{"compound": "gas-phase reaction [InH2(OMe)]2 → 2 InH2(OMe)", "method": "a collision-limit estimate on ωB97M(2)//PBE0-D3(BJ)", "remark": "not checked against measurements", "log10 of the upper limit to the high-pressure-limit rate constant (s⁻¹) at 200 °C": -4.1, "log10 of the upper limit to the high-pressure-limit rate constant (s⁻¹) at 300 °C": 0.0, "log10 of the upper limit to the high-pressure-limit rate constant (s⁻¹) at 400 °C": 2.8}
{"compound": "gas-phase reaction Ti(iPr)(OMe)3 → Ti(OMe)3 + iPr", "method": "a collision-limit estimate on ωB97M(2)//PBE0-D3(BJ)", "remark": "not checked against measurements", "log10 of the upper limit to the high-pressure-limit rate constant (s⁻¹) at 200 °C": -2.2, "log10 of the upper limit to the high-pressure-limit rate constant (s⁻¹) at 300 °C": 1.9, "log10 of the upper limit to the high-pressure-limit rate constant (s⁻¹) at 400 °C": 4.8}
{"compound": "gas-phase reaction ZnClI → ZnCl + I", "method": "a collision-limit estimate on CCSD(T)//PBE0-D3(BJ)", "remark": "not checked against measurements", "log10 of the upper limit to the high-pressure-limit rate constant (s⁻¹) at 200 °C": -19.0, "log10 of the upper limit to the high-pressure-limit rate constant (s⁻¹) at 300 °C": -12.8, "log10 of the upper limit to the high-pressure-limit rate constant (s⁻¹) at 400 °C": -8.5}
{"compound": "gas-phase reaction [ZrMe4]2 → 2 ZrMe4", "method": "a collision-limit estimate on PBE0-D3(BJ)", "remark": "not checked against measurements; at the collision or kT/h limit", "log10 of the upper limit to the high-pressure-limit rate constant (s⁻¹) at 200 °C": 13.0}
{"compound": "gas-phase reaction SH → S + H", "method": "a collision-limit estimate on PBE0-D3(BJ)", "remark": "not checked against measurements", "log10 of the upper limit to the high-pressure-limit rate constant (s⁻¹) at 200 °C": -23.6, "log10 of the upper limit to the high-pressure-limit rate constant (s⁻¹) at 300 °C": -16.8, "log10 of the upper limit to the high-pressure-limit rate constant (s⁻¹) at 400 °C": -12.1}
{"compound": "gas-phase reaction Sc(OMe)3 → Sc(OMe)2 + OMe", "method": "a collision-limit estimate on PBE0-D3(BJ)", "remark": "not checked against measurements", "log10 of the upper limit to the high-pressure-limit rate constant (s⁻¹) at 200 °C": -31.8, "log10 of the upper limit to the high-pressure-limit rate constant (s⁻¹) at 300 °C": -23.1, "log10 of the upper limit to the high-pressure-limit rate constant (s⁻¹) at 400 °C": -17.0}
{"compound": "gas-phase reaction Te(iPr)Cl → TeCl + iPr", "method": "a collision-limit estimate on CCSD(T)//PBE0-D3(BJ)", "remark": "not checked against measurements; spin-orbit coupling is treated only roughly", "log10 of the upper limit to the high-pressure-limit rate constant (s⁻¹) at 200 °C": -5.1, "log10 of the upper limit to the high-pressure-limit rate constant (s⁻¹) at 300 °C": -1.0, "log10 of the upper limit to the high-pressure-limit rate constant (s⁻¹) at 400 °C": 1.9}
{"compound": "the gas-phase reaction SiMe3(OH) → SiMe2(OH) + Me", "method": "a collision-limit estimate on ωB97M(2)//PBE0-D3(BJ)", "remark": "not checked against measurements", "log10 of the upper limit to the high-pressure-limit rate constant (s⁻¹) at 200 °C": -25.0, "log10 of the upper limit to the high-pressure-limit rate constant (s⁻¹) at 300 °C": -17.4, "log10 of the upper limit to the high-pressure-limit rate constant (s⁻¹) at 400 °C": -12.0}
{"compound": "gas-phase reaction In(SiH3)Cl2 → InCl2 + SiH3", "method": "a collision-limit estimate on PBE0-D3(BJ)", "remark": "not checked against measurements", "log10 of the upper limit to the high-pressure-limit rate constant (s⁻¹) at 200 °C": -9.1, "log10 of the upper limit to the high-pressure-limit rate constant (s⁻¹) at 300 °C": -4.3, "log10 of the upper limit to the high-pressure-limit rate constant (s⁻¹) at 400 °C": -0.9}
{"compound": "gas-phase reaction Sc(NEtMe)3 → Sc(NEtMe)2 + NEtMe", "method": "a collision-limit estimate on CCSD(T)//PBE0-D3(BJ)", "remark": "not checked against measurements", "log10 of the upper limit to the high-pressure-limit rate constant (s⁻¹) at 200 °C": -21.4, "log10 of the upper limit to the high-pressure-limit rate constant (s⁻¹) at 300 °C": -14.0, "log10 of the upper limit to the high-pressure-limit rate constant (s⁻¹) at 400 °C": -8.9}
{"compound": "the gas-phase reaction ZnH(OtBu) → Zn(OtBu) + H", "method": "a collision-limit estimate on r2SCAN-D4//PBE0-D3(BJ)", "remark": "not checked against measurements", "log10 of the upper limit to the high-pressure-limit rate constant (s⁻¹) at 200 °C": -20.0, "log10 of the upper limit to the high-pressure-limit rate constant (s⁻¹) at 300 °C": -13.6, "log10 of the upper limit to the high-pressure-limit rate constant (s⁻¹) at 400 °C": -9.1}
{"compound": "the gas-phase reaction GaF2(OH) → GaF2 + OH", "method": "a collision-limit estimate on ωB97M-V//PBE0-D3(BJ)", "remark": "not checked against measurements", "log10 of the upper limit to the high-pressure-limit rate constant (s⁻¹) at 200 °C": -27.3, "log10 of the upper limit to the high-pressure-limit rate constant (s⁻¹) at 300 °C": -19.5, "log10 of the upper limit to the high-pressure-limit rate constant (s⁻¹) at 400 °C": -14.0}
{"compound": "gas-phase reaction TiF3 → TiF2 + F", "method": "a collision-limit estimate on r2SCAN-D4//PBE0-D3(BJ)", "remark": "not checked against measurements", "log10 of the upper limit to the high-pressure-limit rate constant (s⁻¹) at 200 °C": -51.8, "log10 of the upper limit to the high-pressure-limit rate constant (s⁻¹) at 300 °C": -39.8, "log10 of the upper limit to the high-pressure-limit rate constant (s⁻¹) at 400 °C": -31.3}
{"compound": "gas-phase reaction Ga(CH2SiMe3)Cl2 → GaCl2 + CH2SiMe3", "method": "a collision-limit estimate on r2SCAN-D4//PBE0-D3(BJ)", "remark": "not checked against measurements", "log10 of the upper limit to the high-pressure-limit rate constant (s⁻¹) at 200 °C": -13.3, "log10 of the upper limit to the high-pressure-limit rate constant (s⁻¹) at 300 °C": -7.5, "log10 of the upper limit to the high-pressure-limit rate constant (s⁻¹) at 400 °C": -3.4}
{"compound": "gas-phase reaction GaMe2(OiPr) → GaMe2 + OiPr", "method": "a collision-limit estimate on PBE0-D3(BJ)", "remark": "not checked against measurements", "log10 of the upper limit to the high-pressure-limit rate constant (s⁻¹) at 200 °C": -23.3, "log10 of the upper limit to the high-pressure-limit rate constant (s⁻¹) at 300 °C": -15.8, "log10 of the upper limit to the high-pressure-limit rate constant (s⁻¹) at 400 °C": -10.6}
{"compound": "the gas-phase reaction SiCl2(NCMe) → SiCl2 + MeCN", "system": "NCMe: acetonitrile", "method": "a collision-limit estimate on ωB97M-V//PBE0-D3(BJ)", "remark": "not checked against measurements; at the collision or kT/h limit", "log10 of the upper limit to the high-pressure-limit rate constant (s⁻¹) at 200 °C": 13.0, "log10 of the upper limit to the high-pressure-limit rate constant (s⁻¹) at 300 °C": 13.1}
{"compound": "gas-phase reaction VCl3(OtBu) → VCl3 + OtBu", "method": "a collision-limit estimate on ωB97M-V//PBE0-D3(BJ)", "remark": "not checked against measurements; unsure, as CCSD(T) disagrees", "log10 of the upper limit to the high-pressure-limit rate constant (s⁻¹) at 200 °C": -15.2, "log10 of the upper limit to the high-pressure-limit rate constant (s⁻¹) at 300 °C": -9.2, "log10 of the upper limit to the high-pressure-limit rate constant (s⁻¹) at 400 °C": -5.0}
{"compound": "gas-phase reaction Si(SiMe3)(NMe2)3 → Si(NMe2)3 + SiMe3", "method": "a collision-limit estimate on r2SCAN-D4//PBE0-D3(BJ)", "remark": "not checked against measurements", "log10 of the upper limit to the high-pressure-limit rate constant (s⁻¹) at 200 °C": -12.5, "log10 of the upper limit to the high-pressure-limit rate constant (s⁻¹) at 300 °C": -6.8, "log10 of the upper limit to the high-pressure-limit rate constant (s⁻¹) at 400 °C": -2.8}
{"compound": "gas-phase reaction Ti(NH2)3(NMe2) → Ti(NH2)3 + NMe2", "method": "a collision-limit estimate on r2SCAN-D4//PBE0-D3(BJ)", "remark": "not checked against measurements", "log10 of the upper limit to the high-pressure-limit rate constant (s⁻¹) at 200 °C": -14.8, "log10 of the upper limit to the high-pressure-limit rate constant (s⁻¹) at 300 °C": -8.9, "log10 of the upper limit to the high-pressure-limit rate constant (s⁻¹) at 400 °C": -4.7}
{"compound": "gas-phase reaction B(GeH3)Cl2 → BCl2 + GeH3", "method": "a collision-limit estimate on ωB97M(2)//PBE0-D3(BJ)", "remark": "not checked against measurements", "log10 of the upper limit to the high-pressure-limit rate constant (s⁻¹) at 200 °C": -20.1, "log10 of the upper limit to the high-pressure-limit rate constant (s⁻¹) at 300 °C": -13.5, "log10 of the upper limit to the high-pressure-limit rate constant (s⁻¹) at 400 °C": -8.9}
{"compound": "the gas-phase reaction TaF4Br → TaF4 + Br", "method": "a collision-limit estimate on r2SCAN-D4//PBE0-D3(BJ)", "remark": "not checked against measurements", "log10 of the upper limit to the high-pressure-limit rate constant (s⁻¹) at 200 °C": -22.3, "log10 of the upper limit to the high-pressure-limit rate constant (s⁻¹) at 300 °C": -15.5, "log10 of the upper limit to the high-pressure-limit rate constant (s⁻¹) at 400 °C": -10.7}
{"compound": "the gas-phase reaction ScCp2(hmds) → ScCp2 + hmds", "system": "hmds: bis(trimethylsilyl)amido", "method": "a collision-limit estimate on ωB97M-V//PBE0-D3(BJ)", "remark": "not checked against measurements", "log10 of the upper limit to the high-pressure-limit rate constant (s⁻¹) at 200 °C": -23.2, "log10 of the upper limit to the high-pressure-limit rate constant (s⁻¹) at 300 °C": -15.3, "log10 of the upper limit to the high-pressure-limit rate constant (s⁻¹) at 400 °C": -9.8}
{"compound": "gas-phase reaction Zr(OEt)4 → Zr(OEt)3 + OEt", "method": "a collision-limit estimate on ωB97M(2)//PBE0-D3(BJ)", "remark": "not checked against measurements", "log10 of the upper limit to the high-pressure-limit rate constant (s⁻¹) at 200 °C": -30.6, "log10 of the upper limit to the high-pressure-limit rate constant (s⁻¹) at 300 °C": -21.4, "log10 of the upper limit to the high-pressure-limit rate constant (s⁻¹) at 400 °C": -15.0}
{"compound": "the gas-phase reaction HfF2(OH)2 → HfF2(OH) + OH", "method": "a collision-limit estimate on r2SCAN-D4//PBE0-D3(BJ)", "remark": "not checked against measurements", "log10 of the upper limit to the high-pressure-limit rate constant (s⁻¹) at 200 °C": -41.8, "log10 of the upper limit to the high-pressure-limit rate constant (s⁻¹) at 300 °C": -31.5, "log10 of the upper limit to the high-pressure-limit rate constant (s⁻¹) at 400 °C": -24.3}